* AlTiSiN [P63mc, no. 186]: MACE-MPA-0 (machine-learned potential) (remark: doubtful: it relaxed to a cell whose proportions differ from the given one's by over 8%) enthalpy of formation -0.51 eV per atom
* SrCuO6I [P312]: r2SCAN meta-GGA enthalpy of formation -1.21 eV per atom
* Ca3LaAl8 [R3m]: OFR2 (remark: doubtful: it includes the strain energy of another functional's geometry) enthalpy of formation -0.40 eV per atom
* BaGaGeSb3 [P21/m]: DFT (PBEsol) (remark: doubtful: it relaxed to a cell whose proportions differ from the given one's by over 8%) enthalpy of formation -0.29 eV per atom
* ordered Cs0.75Rb0.25Se3 [P1, no. 1]: r2SCAN meta-GGA enthalpy of formation -0.64 eV per atom
* InGaSe2 [Imm2], sheet, 1 layer: rev-vdW-DF2 enthalpy of formation -0.45 eV per atom
* LaY2Fe9 [R-3m, no. 166]: r2SCAN meta-GGA enthalpy of formation 0.06 eV per atom
* Rh3NiZn4 [P4/mmm, no. 123]: LAK enthalpy of formation -0.39 eV per atom
* ZrTi4Mn [C2/m]: DFT (PBEsol) enthalpy of formation -0.08 eV per atom
* IrRhPt4Al8 [P2/m, no. 10]: r²SCAN+SOC enthalpy of formation -1.08 eV per atom
* ordered Sn0.125Ge0.25Si0.625 [P-42m, no. 111]: HSE06 hybrid DFT (remark: doubtful: it includes the strain energy of another functional's geometry) enthalpy of formation 0.08 eV per atom
* K2PdTe2 [Cmc21, no. 36]: HSE06 hybrid DFT enthalpy of formation -0.96 eV per atom